With RPBE, we obtain for a single Mo adatom at a close-packed step of Ag(100) (remark: the same calculation in r2SCAN+rVV10 missed its lab check on barriers; the adatom is metastable, as it's lower once it enters or rearranges the surface) an Ea for hopping on the upper terrace of 0.441 eV, an Ed for hopping along the lower side of the step edge of 0.282 eV, a step-edge crossing barrier for a downward hop, referenced to the adatom at the upper edge of 0.612 eV, an Ehrlich–Schwöbel barrier via hopping (saddle-point energy at the step minus that on the terrace) of 0.203 eV, an interlayer diffusion barrier by the exchange (push-out) mechanism, from the upper step edge of 0.301 eV and a saddle-point energy for step descent by exchange relative to the terrace-diffusion saddle point of -0.108 eV. With r²SCAN+rVV10//rev-vdW-DF2, we obtain for Al(CH3)2Cl* + ZrCl4* → Al(CH3)2Cl2* + ZrCl3* over Al-terminated ZrAl3(110) in the D0_23 structure (remark: this method puts whole depositions too far uphill) a ΔrE for separately adsorbed species of 1.03 eV. With HSE06 ΔSCF on r²SCAN+rVV10 geometries, we obtain for an F atom (in F4W; bonded to W; F-W 1.84 Å) of the adsorbed product of the step WF5* → WF4* + F* (earlier: WF6 dissociates at its bond to F) on bare monoclinic-phase HfO2 (-111) substrate (adsorption density 0.76 nm⁻²) (remark: its lab check passed, but had no case like this; the product may have lower forms) a F 1s binding energy (referenced to the vacuum level of the adsorbate-free surface, calibrated to one measured line) of 691.09 eV. With r2SCAN, we obtain for an arsenic vacancy with H added, close to the interface between Al2O3 and Ga-terminated GaAs(001) (d = 1.7 Å into GaAs, measured from interface 1 (Al2O3 on the upper, cation-terminated (001) face of GaAs)) (remark: one site in one model; a metastable level in HSE06; includes a wider rearrangement of the stack; its depth differs with its charge; the same calculation in HSE06 missed its lab check) a thermodynamic charge-state transition energy (-1/-2) from the valence band top of GaAs of 0.61 eV. Calculations on Mg diffusion along the Σ5 (210)[001] symmetric tilt grain boundary in fcc Rh with r2SCAN (remark: this method missed its lab check) yield a Q along [001] (formation + migration) of 2.28 eV, a Q along [1-20] (formation + migration) of 2.56 eV, an activation energy in the easiest direction minus the bulk value of -1.31 eV and a ΔQ + E_seg for the direction of lowest activation energy, with ΔQ = Qgb − Q_bulk of -1.74 eV. With r2SCAN, we obtain for vacancy-mediated osmium diffusion in titanium diboride (space group P6/mmm, no. 191) (substituting for Ti, as a complex with a vacant Ti site) a net atomic charge of Os from Bader analysis, lowest-energy state of 0.23 e, a magnetic moment of the osmium atom in the minimum-energy configuration of 0 Bohr magnetons, a defect relaxation volume in the ground state of -3.2 Å3, a shortest Os-B distance in the lowest-energy state of 2.35 Å and a shortest Os-Ti distance in the lowest-energy state of 3.01 Å. With optB88-vdW//rev-vdW-DF2, we obtain for the reaction Ta(CH3)2(NH)Cl* → Ta(CH3)(NH)Cl* + CH3* on N-terminated ε-TaN(10-11) (remark: this method puts whole depositions too far uphill) a ΔrE for separately adsorbed species of -0.61 eV. Calculations on a barium dopant on an indium site (Ba(In)) in indium phosphide (q = -1, defect density 1×10²⁰ cm⁻³, without phonon-carrier scattering) with r²SCAN + T-matrix and Boltzmann transport (remark: this method missed its lab check on dopants that give free carriers; rough, as an atom is too loosely held to be harmonic; its structure depends on the supercell's size) yield an average phonon-defect relaxation rate 1/τ at 0.5 THz, mass mismatch only of 0.0021 ns⁻¹, an average phonon-defect relaxation rate 1/τ at 1 THz, mass mismatch only of 0.052 ns⁻¹, an average phonon-defect relaxation rate 1/τ at 1.5 THz, mass mismatch only of 0.78 ns⁻¹, an average phonon-defect relaxation rate 1/τ at 2 THz, mass mismatch only of 4.4 ns⁻¹ and an average phonon-defect relaxation rate 1/τ at 3 THz, mass mismatch only of 2.9 ns⁻¹. Calculations on the band of the torsion of OH bonded to Hf (one mode per cell) at the reacting site before the step Hf-O-H* + Hf(NMe2)4 → Hf-O-Hf(NMe2)3* + HNMe2 (earlier: HfCl4 binds at O-H and loses Cl as HCl, then H2O replaces the grafted group's Cl with OH, releasing HCl (three times)) on hydroxylated α-cristobalite SiO2(101) (single silanols, 4.9 OH/nm²) (cell area 1.6 nm²) with r²SCAN+rVV10 (remark: not checked against measurements; less sure, as it couples to atoms that were held) yield an infrared intensity per cell for polarization perpendicular to the surface of 24 km/mol. Calculations on an yttrium dopant on a cadmium site (Y(Cd)) in cadmium telluride (each chemical potential set to the energy per atom of the pure element) with HSE06 (remark: a hybrid suits this metal reservoir poorly; not checked against measurements) yield a formation energy with the Fermi level at midgap of -1.79 eV, a lowest-formation-energy charge state at midgap of 1 e and a formation energy at the VBM for charge state +1 of -2.58 eV. With HSE06 ΔSCF, we obtain for an O atom (bonded to 4 Al at 1.86 to 2.18 Å; 4.3 Å from the defect's centre; 3.1 Å into the amorphous Al2O3 from the interface at the Si face (0001) of 4H-SiC) at an O vacancy (charge 0; 5.3 Å into the amorphous Al2O3 from the interface at the C face (000-1) of 4H-SiC) in a stack of Al2O3/4H-SiC(0001) interface (remark: atoms' shifts narrowly missed their lab check; one small model of the interface) an O 1s chemical shift relative to the same atom in the absence of the defect of 0.96 eV. With HSE06, we obtain for an oxygen divacancy (Vac(O)–Vac(O)) in ordered Hf0.5Zr0.5O2 (space group Pc, no. 7) (first O site with 2 Hf and 1 Zr neighbours (average 2.11 Å), second O site with 2 Hf and 2 Zr neighbours (average 2.19 Å), total moment 1 μB in the -1 charge state and 0 μB in the -2 state, -1 state in a metastable structure) (remark: one charge is never the lowest (negative U)) a charge-state transition level (-1/-2) referenced to the VBM of 4.85 eV and a charge-state transition level (-1/-2) under the CBM of 0.77 eV. With ωB97M-V/C-PCM//B3LYP-D4, we obtain for the reaction SiF3-OSn(OH)3 + HF2⁻ (aqueous Si–O cleavage, Sn silicate cluster model) (explicit solvation by 3 further H2O, 1 mol dm⁻³ etchant, by an associative mechanism) (remark: this method missed its lab check; includes the metal's uptake of water; the metal may hold too few waters; forms with a further bridge, which can be much lower, were left out) a ΔG(separated reactants → adduct IM3) at 25 °C of -76.4 kJ mol⁻¹, a ΔG for forming the fourth intermediate, an adduct, from the isolated reactants at 25 °C of -77.2 kJ mol⁻¹, a Gibbs energy change from the separated reactants to the fifth transition state (Si–O bond rupture) at 25 °C of -48.8 kJ mol⁻¹ and a Gibbs free energy change from the separated reactants to the product complex at 25 °C of -90.8 kJ mol⁻¹. With HSE06, we obtain for a manganese dopant on a zirconium site (Mn(Zr)) in baddeleyite (zirconia) (charge +2, spin 1/2, about C1 symmetry, nucleus: Mn with 6 O at 1.84 to 2.00 Å, part of the defect and with the most spin) (remark: transition-metal guests' couplings missed their lab check; the ground state is unsure; may be spin-contaminated; the orbital term is left out, and may be large) a smallest-magnitude principal value of the ⁵⁵Mn hyperfine tensor of -303 MHz, an intermediate-magnitude principal value of the ⁵⁵Mn hyperfine tensor of -347 MHz, an A(⁵⁵Mn) principal value of largest magnitude of -360 MHz and a core-polarization contribution to the ⁵⁵Mn isotropic hyperfine constant of -777 MHz. Calculations on Al on Si's site next to Sc on Si's site in 4H-SiC (space group P63mc) (4H polytype, charge -1, spin 1/2, on the hexagonal site of Si and the quasi-cubic site of Si, about Cs symmetry, nucleus: Sc with 4 C at 2.09 to 2.17 Å, part of the defect, 2.14 Å from the atom with the most spin) with r²SCAN on HSE06 geometries (remark: transition-metal guests' couplings missed their lab check) yield an a_iso(⁴⁵Sc) of 88.3 MHz and an axial ⁴⁵Sc HFC parameter b (A∥ = A_iso + 2b) of 32.3 MHz. With ωB97M-V/SMD//B3LYP-D4, we obtain for the cleavage, in aqueous solution, of the Si-O bond of the cluster Si(CH3)(OH)2-OSi(OH)3 modelling a low-k organosilicate, by HO2⁻ with an unbroken O-O bond (explicit solvation by 3 further H2O, 1 mol dm⁻³ etchant, by an associative mechanism) (remark: this method missed its lab check) a Gibbs free energy of the reactant complex relative to the separated reactants at 25 °C of -19.4 kJ mol⁻¹, a relative Gibbs energy of TS1 (Si-O formation, 25 °C, separated reactants taken as zero) of 20.3 kJ mol⁻¹, a free energy of the adduct intermediate relative to the isolated reactants at 25 °C of 12.6 kJ mol⁻¹, a Gibbs free energy ΔG at 25 °C of the second transition state, in which the Si–O bond breaks and H is transferred, referenced to infinitely separated reactants of 50.4 kJ mol⁻¹ and a Gibbs free energy change from the separated reactants to the product complex at 25 °C of 7.1 kJ mol⁻¹.